Within DD-r2SCAN, Y on Hf's site next to a vacancy of O in HfSiO4 (I41/amd) (in its lowest form at each charge) (remark: not checked against measurements) is found to have a defect relaxation volume in charge state -1 at EF = E_VBM of 4.7 Å³, a relaxation volume of the defect with charge -1, electron chemical potential at the CBM of 0.8 Å³, a dE_f/dε_∥ ((001) biaxial strain, tension positive, charge state -1, EF = E_VBM) of -102 meV/%, a strain derivative of the defect formation energy for uniaxial stress along [100] (tensile strain positive), charge state -1, EF at the VBM, minimum over defect orientations of -67 meV/% and a maximum strain derivative of the defect formation energy over orientations, uniaxial tension along [100], charge state -1, Fermi level at the VBM of -30 meV/%. The Hf-Hf pair (Hf_Al–Hf_Al) in α-aluminum(III) oxide (R-3c) (charge-state-specific ground-state geometry) was studied in hybrid DFT (HSE06) (remark: the spin is unsure; not checked against measurements), where its relaxation volume ΔV_rel of the 0 charge state equals 23.3 Å³. Within DFT (r2SCAN), the Hf-F pair (Hf_In–F_i) in bixbyite diindium trioxide (Ia-3) (charge-state-specific ground-state geometry) (remark: not checked against measurements) is found to have a relaxation volume ΔV_rel of the 0 charge state of 4.3 Å³, a (dE_f/dε_∥)_min over orientations, (001) biaxial strain, tension positive, q = 0 of -51 meV/%, an upper bound over defect orientations of the formation energy change per unit tensile biaxial strain in the (001) plane, defect charge 0 of -41 meV/%, a strain derivative of the defect formation energy for uniaxial stress along [110] (tensile strain positive), charge state 0, minimum over defect orientations of -40 meV/% and a dE_f/dε for uniaxial stress ∥ [110] (ε > 0 in tension, q = 0, max. over orientations) of 4 meV/%. La on Zr's site next to Si on Hf's site in HfZrO4 (Pc) (an ordered alloy, in its lowest form at each charge) was studied in DD-r2SCAN (remark: not checked against measurements), where its defect relaxation volume in charge state -1 at EF = E_VBM equals 15.3 Å³, its relaxation volume of the defect with charge -1, electron chemical potential at the CBM equals 13.2 Å³, its dE_f/dε_∥ ((001) biaxial strain, tension positive, charge state -1, EF = E_VBM) equals -326 meV/% and its dE_f/dε (uniaxial stress ∥ [100], tensile ε > 0, q = -1, EF = E_VBM) equals -101 meV/%. Li on Al's site next to Si on Al's site in wurtzite AlN (P63mc) (in its lowest form at each charge) was studied in hybrid DFT (HSE06) (remark: not checked against measurements), where its defect relaxation volume in charge state -1 at EF = E_VBM equals -0.5 Å³, its relaxation volume of the defect with charge -1, electron chemical potential at the CBM equals -7.5 Å³, its dE_f/dε_∥ ((001) biaxial strain, tension positive, charge state -1, EF = E_VBM) equals -115 meV/%, its strain derivative of the defect formation energy for uniaxial stress along [100] (tensile strain positive), charge state -1, EF at the VBM, minimum over defect orientations equals -53 meV/% and its maximum strain derivative of the defect formation energy over orientations, uniaxial tension along [100], charge state -1, Fermi level at the VBM equals -33 meV/%. Within DFT (r2SCAN), the Au-Te pair (Au_Si–Te_Si) in diamond cubic elemental silicon (charge-state-specific ground-state geometry) is found to have a defect relaxation volume in charge state -1 at EF = E_VBM of 16.1 Å³, a relaxation volume of the defect with charge -1, electron chemical potential at the CBM of 18.9 Å³, a dE_f/dε_∥ ((001) biaxial strain, tension positive, charge state -1, EF = E_VBM) of -123 meV/%, a strain derivative of the defect formation energy for uniaxial stress along [110] (tensile strain positive), charge state -1, EF at the VBM, minimum over defect orientations of -63 meV/% and a maximum strain derivative of the defect formation energy over orientations, uniaxial tension along [110], charge state -1, Fermi level at the VBM of -53 meV/%. The F-Sc pair (F_O–Sc_Zr) in monoclinic zirconium(IV) oxide (charge-state-specific ground-state geometry) was studied in HSEsol (remark: not checked against measurements), where its defect relaxation volume in charge state +1 at EF = E_VBM equals -1.0 Å³ and its relaxation volume of the defect with charge +1, electron chemical potential at the CBM equals 0.1 Å³. The Ni-vacancy pair (Ni_Ta–V_Ta) in theta-tantalum(III) nitride (P-6m2) (lowest-energy structure on the migration pathway) was studied in DFT-PBEsol (remark: a rival form or path lies close; not checked against measurements), where its relaxation volume ΔV_rel equals -4.3 Å³. The Al-Cu pair (Al_Zn–Cu_Zn) in B4 zinc monoxide (charge-state-specific ground-state geometry) was studied in hybrid DFT (HSE06) (remark: not checked against measurements), where its defect relaxation volume in charge state +1 at EF = E_VBM equals -2.5 Å³, its relaxation volume of the defect with charge +1, electron chemical potential at the CBM equals 0.1 Å³, its dE_f/dε_∥ ((001) biaxial strain, tension positive, charge state +1, EF = E_VBM) equals -6 meV/%, its strain derivative of the defect formation energy for uniaxial stress along [100] (tensile strain positive), charge state +1, EF at the VBM, minimum over defect orientations equals -17 meV/% and its maximum strain derivative of the defect formation energy over orientations, uniaxial tension along [100], charge state +1, Fermi level at the VBM equals 6 meV/%. The Si-vacancy pair (Si_Al–V_La) in rhombohedral lanthanum aluminium oxide (charge-state-specific ground-state geometry) was studied in DD-r2SCAN (remark: rough, as the host's stress is far from linear; not checked against measurements), where its defect relaxation volume in charge state -1 at EF = E_VBM equals -5.9 Å³ and its relaxation volume of the defect with charge -1, electron chemical potential at the CBM equals -4.5 Å³. C at an interstitial site (C_i) in titanium diboride (TiB2) (P6/mmm) (most favorable site, C coordination: 2 B, host B off-lattice) was studied in DFT (r2SCAN) (remark: rough, from a coarse k-mesh), where its relaxation volume ΔV_rel equals 12.8 Å³. Pd on a lattice site (Pd_C) in cubic diamond (carbon) (charge-state-specific ground-state geometry) was studied in DD-r2SCAN, where its defect relaxation volume in charge state -1 at EF = E_VBM equals 13.5 Å³, its relaxation volume of the defect with charge -1, electron chemical potential at the CBM equals 12.6 Å³, its dE_f/dε_∥ ((001) biaxial strain, tension positive, charge state -1, EF = E_VBM) equals -704 meV/% and its dE_f/dε (uniaxial stress ∥ [110], tensile ε > 0, q = -1, EF = E_VBM) equals -348 meV/%. One P atom captured by the Ti monovacancy in titanium disilicide (TiSi2) (Cmcm) (P coordinated by 8 Si) was studied in DFT (r2SCAN) (remark: rough, from a coarse k-mesh), where its relaxation volume ΔV_rel equals 7.7 Å³. Within DFT (r2SCAN), the Zr-Na pair (Zr_Si–Na_i) in α-quartz silicon(IV) oxide (charge-state-specific ground-state geometry) (remark: not checked against measurements) is found to have a defect relaxation volume in charge state +1 at EF = E_VBM of 36.5 Å³, a relaxation volume of the defect with charge +1, electron chemical potential at the CBM of 51.4 Å³, a dE_f/dε_∥ ((001) biaxial strain, tension positive, charge state +1, EF = E_VBM) of -185 meV/%, a strain derivative of the defect formation energy for uniaxial stress along [100] (tensile strain positive), charge state +1, EF at the VBM, minimum over defect orientations of -144 meV/% and a maximum strain derivative of the defect formation energy over orientations, uniaxial tension along [100], charge state +1, Fermi level at the VBM of -14 meV/%. Within hybrid DFT (HSE06), the Cl-P pair (Cl_C–P_Si) in 4H-carborundum (P6_3mc) (charge-state-specific ground-state geometry) (remark: not checked against measurements) is found to have a defect relaxation volume in charge state +1 at EF = E_VBM of 11.3 Å³, a relaxation volume of the defect with charge +1, electron chemical potential at the CBM of 11.7 Å³, a dE_f/dε_∥ ((001) biaxial strain, tension positive, charge state +1, EF = E_VBM) of -259 meV/%, a strain derivative of the defect formation energy for uniaxial stress along [100] (tensile strain positive), charge state +1, EF at the VBM, minimum over defect orientations of -111 meV/% and a maximum strain derivative of the defect formation energy over orientations, uniaxial tension along [100], charge state +1, Fermi level at the VBM of -86 meV/%. Ta at an interstitial site (Ta_i) in c-boron monoarsenide (lowest-energy structure on the migration pathway) was studied in DFT (r2SCAN) (remark: a rival form or path lies close; not checked against measurements), where its relaxation volume ΔV_rel of the 0 charge state equals 23.6 Å³. Within DD-r2SCAN, Li on Be's site next to Li on Be's site in wurtzite BeO (P63mc) (in its lowest form at each charge) (remark: not checked against measurements) is found to have a defect relaxation volume in charge state -1 at EF = E_VBM of 9.8 Å³, a relaxation volume of the defect with charge -1, electron chemical potential at the CBM of 1.7 Å³, a dE_f/dε_∥ ((001) biaxial strain, tension positive, charge state -1, EF = E_VBM) of -363 meV/%, a strain derivative of the defect formation energy for uniaxial stress along [100] (tensile strain positive), charge state -1, EF at the VBM, minimum over defect orientations of -142 meV/% and a maximum strain derivative of the defect formation energy over orientations, uniaxial tension along [100], charge state -1, Fermi level at the VBM of -134 meV/%. Zn on Sn's site next to interstitial H in rutile SnO2 (P42/mnm) (in its lowest form at each charge) was studied in HSEsol (remark: not checked against measurements), where its defect relaxation volume in charge state -1 at EF = E_VBM equals 2.7 Å³, its relaxation volume of the defect with charge -1, electron chemical potential at the CBM equals -5.8 Å³, its dE_f/dε_∥ ((001) biaxial strain, tension positive, charge state -1, EF = E_VBM) equals -78 meV/%, its strain derivative of the defect formation energy for uniaxial stress along [100] (tensile strain positive), charge state -1, EF at the VBM, minimum over defect orientations equals -19 meV/% and its maximum strain derivative of the defect formation energy over orientations, uniaxial tension along [100], charge state -1, Fermi level at the VBM equals -12 meV/%. F on O's site next to a vacancy of Zr in ZrSiO4 (I41/amd) (in its lowest form at each charge) was studied in DD-r2SCAN (remark: not checked against measurements), where its defect relaxation volume in charge state -3 at EF = E_VBM equals 9.2 Å³, its relaxation volume of the defect with charge -3, electron chemical potential at the CBM equals -3.7 Å³, its dE_f/dε_∥ ((001) biaxial strain, tension positive, charge state -3, EF = E_VBM) equals -92 meV/%, its strain derivative of the defect formation energy for uniaxial stress along [100] (tensile strain positive), charge state -3, EF at the VBM, minimum over defect orientations equals -52 meV/% and its maximum strain derivative of the defect formation energy over orientations, uniaxial tension along [100], charge state -3, Fermi level at the VBM equals -36 meV/%. The Na-vacancy pair (Na_Ca–V_F) in fluorite calcium difluoride (charge-state-specific ground-state geometry) was studied in hybrid DFT (HSE06) (remark: not checked against measurements), where its relaxation volume ΔV_rel of the 0 charge state equals 0.0 Å³, its dE_f/dε for biaxial strain in the (001) plane, tension positive, q = 0 equals 0 meV/%, its strain derivative of the defect formation energy for uniaxial stress along [110] (tensile strain positive), charge state 0, minimum over defect orientations equals -3 meV/% and its dE_f/dε for uniaxial stress ∥ [110] (ε > 0 in tension, q = 0, max. over orientations) equals 3 meV/%. S on O's site next to a vacancy of O in MgO (Fm-3m) (in the lowest form on its migration path) was studied in DFT (r2SCAN) (remark: a rival form or path lies close; not checked against measurements), where its relaxation volume ΔV_rel of the 0 charge state equals 19.0 Å³. A Sc-for-Si substitution (Sc_Si) in sinoite (disilicon dinitride oxide) (charge-state-specific ground-state geometry) was studied in DD-r2SCAN (remark: not checked against measurements), where its defect relaxation volume in charge state -1 at EF = E_VBM equals 14.9 Å³, its relaxation volume of the defect with charge -1, electron chemical potential at the CBM equals 4.7 Å³, its dE_f/dε_∥ ((001) biaxial strain, tension positive, charge state -1, EF = E_VBM) equals -261 meV/% and its dE_f/dε (uniaxial stress ∥ [100], tensile ε > 0, q = -1, EF = E_VBM) equals -149 meV/%. The Si-vacancy pair (Si_Ga–V_Ga) in cubic gallium monophosphide (charge-state-specific ground-state geometry) was studied in DFT (r2SCAN) (remark: not checked against measurements), where its defect relaxation volume in charge state -1 at EF = E_VBM equals -15.4 Å³, its relaxation volume of the defect with charge -1, electron chemical potential at the CBM equals -12.3 Å³, its (dE_f/dε_∥)_min over orientations, (001) biaxial strain, tension positive, q = -1, EF = E_VBM equals 83 meV/%, its maximum dE_f/dε over defect orientations for biaxial tensile strain in the (001) plane, q = -1, EF at the VBM equals 117 meV/%, its strain derivative of the defect formation energy for uniaxial stress along [110] (tensile strain positive), charge state -1, EF at the VBM, minimum over defect orientations equals 15 meV/% and its maximum strain derivative of the defect formation energy over orientations, uniaxial tension along [110], charge state -1, Fermi level at the VBM equals 84 meV/%. Within DFT (r2SCAN), the Zn-H pair (Zn_Cu–H_i) in red copper oxide (Cu2O) (Pn-3m) (charge-state-specific ground-state geometry) (remark: not checked against measurements) is found to have a relaxation volume ΔV_rel of the 0 charge state of 3.4 Å³, a (dE_f/dε_∥)_min over orientations, (001) biaxial strain, tension positive, q = 0 of -29 meV/%, an upper bound over defect orientations of the formation energy change per unit tensile biaxial strain in the (001) plane, defect charge 0 of 38 meV/%, a strain derivative of the defect formation energy for uniaxial stress along [110] (tensile strain positive), charge state 0, minimum over defect orientations of -8 meV/% and a dE_f/dε for uniaxial stress ∥ [110] (ε > 0 in tension, q = 0, max. over orientations) of 14 meV/%. The P-Ti pair (P_Si–Ti_Si) in beta-trisilicon tetranitride (P6_3/m) (charge-state-specific ground-state geometry) was studied in DD-r2SCAN (remark: not checked against measurements), where its relaxation volume ΔV_rel of the 0 charge state equals 6.0 Å³. N at a vacancy of Pt near Pt on Al's site in Pt2Al3 (P-3m1) (single substitution at one Al site, Wyckoff 2d) was studied in DFT (r2SCAN), where its relaxation volume V_rel calculated with a supercell of 180 lattice sites equals -4.6 Å³, its nearest defect atom–Al distance equals 1.89 Å and its Bader charge of the N defect atom equals -2.43 e. Ni at an interstitial site (Ni_i) in zinc-blende gallium monoarsenide (F-43m) (charge-state-specific ground-state geometry) was studied in hybrid DFT (HSE06), where its defect relaxation volume in charge state +1 at EF = E_VBM equals 7.4 Å³, its relaxation volume of the defect with charge +1, electron chemical potential at the CBM equals 26.2 Å³, its (dE_f/dε_∥)_min over orientations, (001) biaxial strain, tension positive, q = +1, EF = E_VBM equals -66 meV/%, its maximum dE_f/dε over defect orientations for biaxial tensile strain in the (001) plane, q = +1, EF at the VBM equals -25 meV/%, its strain derivative of the defect formation energy for uniaxial stress along [110] (tensile strain positive), charge state +1, EF at the VBM, minimum over defect orientations equals -32 meV/% and its maximum strain derivative of the defect formation energy over orientations, uniaxial tension along [110], charge state +1, Fermi level at the VBM equals -12 meV/%. Within DFT (r2SCAN), migration of the P interstitial in platinum dialuminide (PtAl2) (Fm-3m) (P kicks out a host Pt in its rest configuration, highest-energy saddle point for 3D diffusion, 4×Al and 3×Pt around P, displaced host Al) (remark: rough, from a coarse k-mesh) is found to have a relaxation volume ΔV_rel of 15.2 Å³. Cl at a vacancy of Ti near Ti on Al's site in Al2Ti (Cmmm) (replacing one 4j Al atom, with the a axis shorter than b) was studied in DFT (r2SCAN), where its relaxation volume V_rel calculated with a supercell of 216 lattice sites equals 9.1 Å³, its nearest defect atom–Ti distance equals 2.36 Å and its Bader charge of the Cl defect atom equals -1.07 e. Within DD-r2SCAN, the Si-vacancy pair (Si_B–V_B) in boron nitride (BN) (F-43m) (charge-state-specific ground-state geometry) (remark: not checked against measurements) is found to have a defect relaxation volume in charge state -1 at EF = E_VBM of 8.1 Å³, a relaxation volume of the defect with charge -1, electron chemical potential at the CBM of 7.5 Å³, a (dE_f/dε_∥)_min over orientations, (001) biaxial strain, tension positive, q = -1, EF = E_VBM of -351 meV/%, a maximum dE_f/dε over defect orientations for biaxial tensile strain in the (001) plane, q = -1, EF at the VBM of -276 meV/%, a strain derivative of the defect formation energy for uniaxial stress along [110] (tensile strain positive), charge state -1, EF at the VBM, minimum over defect orientations of -201 meV/% and a maximum strain derivative of the defect formation energy over orientations, uniaxial tension along [110], charge state -1, Fermi level at the VBM of -78 meV/%. As on Ge's site next to Sb on Ge's site in rutile GeO2 (P42/mnm) (in its lowest form at each charge) was studied in hybrid DFT (HSE06) (remark: not checked against measurements), where its relaxation volume ΔV_rel of the 0 charge state equals 17.2 Å³, its dE_f/dε for biaxial strain in the (001) plane, tension positive, q = 0 equals -278 meV/% and its formation energy change per unit tensile strain under [100] uniaxial stress, defect charge 0 equals -76 meV/%. Within DFT (r2SCAN), Fe at an interstitial site (Fe_i) in cubic yttrium sesquioxide (lowest-energy structure on the migration pathway) (remark: a rival form or path lies close; not checked against measurements) is found to have a relaxation volume ΔV_rel of the 0 charge state of 6.0 Å³.